Formula	Space group	Functional	Isotropic shear modulus μ (Hill approximation) [GPa]	VRH-averaged elastic modulus E [GPa]	Elastic stiffness constant C11 [GPa]	Elastic stiffness constant C12 [GPa]	Elastic stiffness constant C13 [GPa]	Elastic stiffness constant C33 [GPa]
Rb₃Ag₃As₂	R3̄m	DFT-r2SCAN	9.94	26.16	38.32	12.46	17.34	44.24